| formula | space group | functional | remark | formation energy [eV/atom] |
|---|---|---|---|---|
| Fe3Pt2Ni | P3m1 | SevenNet-l3i5 (machine-learned potential) | - | 0.00 |
| tetragonal CaAu4Pt2 | I4/mmm | WC | doubtful: it includes the strain energy of another functional's geometry | -0.35 |
| monoclinic SrCd2YTe4 | P2/m | r2SCAN | - | -1.07 |
| monoclinic ordered MgGe0.5Si0.5O3 | Cc | r2SCAN+rVV10 | doubtful: it includes the strain energy of another functional's geometry | -2.78 |
| BaCu2GeS4 | I222 | PBEsol | - | -0.81 |
| SnGe5S6 | P2/m | LAK | doubtful: it includes the strain energy of another functional's geometry | -0.10 |
| Sn2Te | Cmcm | mBEEF | doubtful: it includes the strain energy of another functional's geometry | -0.05 |
| tetragonal MnPt7 | I4/mmm | MACE-MPA-0 (machine-learned potential) | - | -0.20 |
| monoclinic La5Sn4 | C2/m | HSE06 | doubtful: it includes the strain energy of another functional's geometry | -0.89 |
| monoclinic ordered Mg0.5Zn0.5S0.75Se0.25 | C2/m | SevenNet-0 (machine-learned potential) | - | -0.93 |
| trigonal Ba2MgS3 | P-3m1 | HSE06 | - | -1.92 |
| hexagonal KIBr2 | P63/mmc | PET-MAD-S 1.6+D3(BJ) (machine-learned potential) | doubtful: it relaxed to a cell whose proportions differ from the given one's by over 8% | -1.24 |
| rhombohedral Hf4Mo | R-3m | RPA@r2SCAN | - | 0.05 |
| GaAlS3 | Cmc21 | r2SCAN+D3(BJ) | - | -1.10 |
| CsAuHgTe2 | Cmme | WC | doubtful: it includes the strain energy of another functional's geometry | -0.41 |
| tetragonal TaMo6 | I4/mmm | PET-MAD-S 1.6 (machine-learned potential) | - | -0.07 |
| trigonal LiHf2Cl6 | P-31m | PBEsol | - | -1.60 |
| monoclinic Hg3AsCl3 | Pm | PET-OMAD-S (machine-learned potential) | - | -0.42 |
| triclinic Li7Ga | P-1 | r2SCAN | - | -0.12 |
| Hf4NbN4 | I4/m | PET-OMAD-S (machine-learned potential) | - | -1.72 |
| tetragonal Hf2ZrMoO8 | P-42m | PBEsol | - | -3.13 |
| orthorhombic Ni5PdSi3 | Amm2 | PBEsol | - | -0.59 |
| Ti3PtS8 | R-3m | rev-vdW-DF2 | - | -1.16 |
| orthorhombic Fe3AlB4 | Pmmm | r2SCAN | doubtful: it includes the strain energy of another functional's geometry | -0.15 |